Calculated properties

Within DD-PBE0 on HSE06 geometries, Cl_O in cubic Y2O3 (#206) (charge -1, spin 1, about C1 symmetry, nucleus: Y with 6 O at 2.23 to 2.38 Å, 3.47 Å from the atom with the most spin) is found to have a net spin on the atom (in its Voronoi cell) of 0.116 electrons.
Within rev-vdW-DF2, the band of the O-H stretch of OH bonded to Ga and Mo (one mode per cell) at the reacting site before the step O-MoO2Cl* + H2O → O-MoO2(OH)* + HCl (earlier: MoO2Cl2 binds at O-H and loses Cl as HCl) on amorphous InGaZnO4 surface with 6.9 OH groups per nm² (1.2 nm² supercell) (remark: such values missed their lab check in r2SCAN+rVV10; one small patch, and a learned potential made the glass) is found to have a harmonic wavenumber of 3673 cm-1.
Within r²SCAN on r²SCAN+rVV10 geometries, the adsorbed product of the step O-H* + SiH(NMe2)3 → O-SiH(NMe2)2* + HNMe2 on bixbyite (Ia-3) In2O3 with a hydroxylated (111) face carrying bridging OH at an areal density of 3.4 nm⁻² (at a coverage of 0.56/nm²) (remark: the product may have lower forms) is found to have a shift of the vacuum level by the adsorbate (relative to the adsorbate-free surface) of -0.19 eV.
the reaction C6H6* → cyclo[CCHCHCHCHCH]* + H* on Si-terminated Mo3Si(110) precovered with 17.7 Si per nm² (1.35 nm² surface supercell) was studied in r²SCAN+rVV10//rev-vdW-DF2 (remark: not checked against measurements; the surface itself rearranges; the layer rearranges into a lower form than its reference; the search may have missed a lower arrangement of the layer), where its reaction energy (each species adsorbed separately) equals -0.38 eV.